Calculated properties

Compound	Space group	System	Functional	Smaller of the magnetic-ion shares of the valence and conduction band edge states in DMFT, taken as 0 when no gap exists or a wide band sets it [%]
orthorhombic LiNi$_{8}$Si$_{2}$	#71	u: 8.4, double counting: fixed, bands: pbesol, kelvin: 600	PBEsol+DMFT at 600 K with U = 8.4 eV and a fixed double counting	0.00
tetragonal Co$_{3}$PdCu$_{4}$	#123	double counting: fixed, bands: pbesol, kelvin: 600	PBEsol+DMFT at 600 K with a fixed double counting	0.00
Fe2PdSb6	Pnnm	double counting: fixed, bands: r2scan, kelvin: 600	r²SCAN+DMFT at 600 K with a fixed double counting	0.00
Ni2Pd5Cu4Au	P4/mmm	double counting: fixed, bands: r2scan, kelvin: 600	r²SCAN+DMFT at 600 K with a fixed double counting	0.00